Computed values

With r²SCAN, we obtain for Ir2Pt (P-3m1, No. 164) a DOS(EF) (with SOC) of 1.10 per eV per atom and a cohesive energy including spin-orbit coupling of 5.93 eV per atom.
With r²SCAN, we obtain for PtInBi (F-43m, No. 216) a DOS(EF) (with SOC) of 0.29 per eV per atom.
Calculations on Pd3AuB (Pm-3m, No. 221) with r²SCAN yield a DOS(EF) (with SOC) of 0.11 per eV per atom.
Calculations on V5WRu6 (P2/m, No. 10) with r²SCAN yield a DOS(EF) (with SOC) of 0.72 per eV per atom and a cohesive energy including spin-orbit coupling of 5.82 eV per atom.
With r²SCAN, we obtain for Y2PdPt (Pmn21) a DOS(EF) (with SOC) of 0.59 per eV per atom.
Calculations on YPtSi2 (Immm, No. 71) with r²SCAN yield a DOS(EF) (with SOC) of 0.22 per eV per atom and a cohesive energy including spin-orbit coupling of 5.68 eV per atom.
With r2SCAN+rVV10, we obtain for YCu2Sb2O4S2 (I4/mmm) a DOS(EF) (with SOC) of 0.24 per eV per atom.
Calculations on Co3PdSb12 (R-3, No. 148) with r²SCAN yield a DOS(EF) (with SOC) of 0.28 per eV per atom.
Calculations on CoNi4Pt3 (C2/m, No. 12) with r²SCAN yield a DOS(EF) (with SOC) of 0.75 per eV per atom and a cohesive energy including spin-orbit coupling of 4.85 eV per atom.
With r²SCAN, we obtain for BaIrCuGa (R3m, No. 160) a DOS(EF) (with SOC) of 0.56 per eV per atom.
Calculations on Sc4AuZnC2 (P-6m2, No. 187) with r²SCAN yield a DOS(EF) (with SOC) of 0.36 per eV per atom.
Calculations on NbPtAu (Cmcm, No. 63) with r²SCAN yield a DOS(EF) (with SOC) of 0.62 per eV per atom.
Calculations on PtSn4 (P4/nbm, No. 125) with r²SCAN yield a DOS(EF) (with SOC) of 0.44 per eV per atom.
With r²SCAN, we obtain for La5Sn2Bi (I4/mcm, No. 140) a DOS(EF) (with SOC) of 0.65 per eV per atom.
Calculations on La8NiAu2 (C2/m, No. 12) with r²SCAN yield a DOS(EF) (with SOC) of 0.88 per eV per atom.
Calculations on Au6GaSn (R-3, No. 148) with r²SCAN yield a DOS(EF) (with SOC) of 0.22 per eV per atom.
With r²SCAN, we obtain for Sr5Ir2Ga5 (C2/m, No. 12) a DOS(EF) (with SOC) of 0.69 per eV per atom.
With r2SCAN+rVV10, we obtain for Ba2GaTeSe5 (Cmc21, No. 36) a DOS(EF) (with SOC) of 0.07 per eV per atom.
Calculations on Sc6Ru5Ir (Immm) with r²SCAN yield a DOS(EF) (with SOC) of 0.63 per eV per atom and a cohesive energy including spin-orbit coupling of 5.75 eV per atom.
With r²SCAN, we obtain for Y3RhPt (P21/c, No. 14) a DOS(EF) (with SOC) of 0.69 per eV per atom and a cohesive energy including spin-orbit coupling of 5.45 eV per atom.
With r²SCAN, we obtain for Tl2Mn2ZrSe4 (C2/m, No. 12) a DOS(EF) (with SOC) of 0.20 per eV per atom.
Calculations on Ba2AlNpS6 (Fm-3m, No. 225) with r²SCAN yield a DOS(EF) (with SOC) of 0.20 per eV per atom.
With r²SCAN, we obtain for Ca2Au5Si (I4mm, No. 107) a DOS(EF) (with SOC) of 0.30 per eV per atom.
Calculations on In2GaSnSe6 (C2/c, No. 15) with r2SCAN+rVV10 yield a DOS(EF) (with SOC) of 0.17 per eV per atom.
Calculations on Ca2Pt4AuGe3 (P-4m2, No. 115) with r²SCAN yield a DOS(EF) (with SOC) of 0.53 per eV per atom.
Calculations on ScMgRuPt (F-43m, No. 216) with r²SCAN yield a DOS(EF) (with SOC) of 0.48 per eV per atom and a cohesive energy including spin-orbit coupling of 4.96 eV per atom.
With r²SCAN, we obtain for HfRuIrZn (Pmmm, No. 47) a DOS(EF) (with SOC) of 0.58 per eV per atom and a cohesive energy including spin-orbit coupling of 5.59 eV per atom.
With r²SCAN, we obtain for Ti6IrSb (Pm-3) a DOS(EF) (with SOC) of 1.15 per eV per atom.
With r²SCAN, we obtain for Cu5SiSb (P4/mmm, No. 123) a DOS(EF) (with SOC) of 0.23 per eV per atom.
Calculations on Y2Ag3SnSe6 (C2/m, No. 12) with r²SCAN yield a DOS(EF) (with SOC) of 0.19 per eV per atom.
With r2SCAN+rVV10, we obtain for TlAg3Br2Cl6 (C2/m, No. 12) a DOS(EF) (with SOC) of 0.15 per eV per atom.
Calculations on Ag3Au8In (P2/m, No. 10) with r²SCAN yield a DOS(EF) (with SOC) of 0.27 per eV per atom.